Computed values

crystal	space group	case	functional	result
Co14FeGe	P4/mmm	neutral Co monovacancy (site 2 of 5), 32 atoms per supercell	DFT-PBEsol	mean density of states in a window of roughly ±0.4 eV centred on E_F 1.242 states/eV per atom; spin polarisation in the vicinity of the Fermi level -52.81 %; total magnetic moment per cell 45.3 μB; largest on-site spin moment 2.454 μB
Ga6Ti10N	P-31m	substitutional Mn impurity at the Ti site (site 1 of 3), 1-in-20 replacement	DFT-PBEsol	mean density of states in a window of roughly ±0.4 eV centred on E_F 0.877 states/eV per atom
Ru4TaTi3	P4/mmm	neutral Ta-on-Ru antisite (8-fold site), 32 atoms per supercell	DFT-PBEsol	mean density of states in a window of roughly ±0.4 eV centred on E_F 0.471 states/eV per atom
Pd3Pt12V	P4/mmm	substitutional Au impurity at the Pt site (site 3 of 5), with 8.33% gold	rev-vdW-DF2	mean density of states in a window of roughly ±0.4 eV centred on E_F 1.337 states/eV per atom
Ga3Ba4Ge	Pmm2	neutral Ga monovacancy (site 2 of 3), 32 atoms per supercell	DFT-PBEsol	mean density of states in a window of roughly ±0.4 eV centred on E_F 0.915 states/eV per atom
RhRuBa2Ge2	P-4m2	-	DFT-PBEsol	mean density of states in a window of roughly ±0.4 eV centred on E_F 0.585 states/eV per atom
Al4CoRhRu2	R-3m	neutral Al-on-Rh antisite, 32 atoms per supercell	SG4	mean density of states in a window of roughly ±0.4 eV centred on E_F 0.349 states/eV per atom
Ga2Nb5Sb	I4/mcm	neutral Sb monovacancy, 32 atoms per supercell	SOGGA	mean density of states in a window of roughly ±0.4 eV centred on E_F 0.616 states/eV per atom
Ca2Rh3P	R-3m	neutral Rh-on-Ca antisite, 24-atom cell	DFT-r2SCAN	mean density of states in a window of roughly ±0.4 eV centred on E_F 0.647 states/eV per atom
Ta2CS2 (tantalum carbosulfide)	-	neutral C monovacancy in a sheet, 35 atoms per supercell	HISS	mean density of states in a window of roughly ±0.4 eV centred on E_F 0.249 states/eV per atom
Ru4SrBa3O12	Pm	substitutional Na impurity at the Ba site (site 2 of 3), 1-in-6 replacement	DFT-PBEsol	mean density of states in a window of roughly ±0.4 eV centred on E_F 0.579 states/eV per atom; spin polarisation in the vicinity of the Fermi level 1.51 %; largest on-site spin moment 0.845 μB
NiAs-type aluminum monophosphide	-	-	MS-PBEl	mean density of states in a window of roughly ±0.4 eV centred on E_F 0.154 states/eV per atom
GeSbTe3	-	substitutional S impurity at the Te site (next to 1 Ge and 2 Sb) in a sheet, with 8.33% sulfur	DFT-r2SCAN	mean density of states in a window of roughly ±0.4 eV centred on E_F 0.477 states/eV per atom
RuZr5	C2/m	substitutional Ti impurity at the Zr site (13-fold site), 1-in-30 replacement	r2SCAN+SOC	mean density of states in a window of roughly ±0.4 eV centred on E_F 1.091 states/eV per atom
SrLaTi2O6	I-42m	neutral O vacancy (4-fold site), 40-atom cell	DFT-HSE06	mean density of states in a window of roughly ±0.4 eV centred on E_F 0.266 states/eV per atom
IrBa8O2	P-1	neutral Ba monovacancy (11-fold site), 33 atoms per supercell	DFT-HSE06	mean density of states in a window of roughly ±0.4 eV centred on E_F 0.719 states/eV per atom